At the DFT (PBEsol) level, ordered Cd0.25Zn0.75O (Amm2) shows a ΔEf of -1.30 eV/atom.
According to DFT (PBE), ordered CuS0.5Se0.5 (P3m1) has a ΔEf of -0.14 eV/atom.
At the PET-MAD-S 1.6+D3(BJ) (machine-learned potential) level, GeN4SiZn2 (Pc) shows a ΔEf of -0.73 eV/atom.
According to DFT (LDA), ordered Sn0.5Ge0.5O2 (Cmmm) (remark: doubtful: it includes the strain energy of another functional's geometry) has a ΔEf of -2.04 eV/atom.
According to optB88-vdW, an ultrathin sheet of HfS2Se2Sn (Pm) (1 layer) has a ΔEf of -0.88 eV/atom.
According to MACE-MPA-0 (machine-learned potential), LaGe2TaO8 (I-4m2) has a ΔEf of -2.46 eV/atom.
According to PET-OMAD-S (machine-learned potential), Pd4TeSe7 (P3m1) has a ΔEf of -0.33 eV/atom.
At the DFT (PBE) level, Ga3O6Y (R3) shows a ΔEf of -2.18 eV/atom.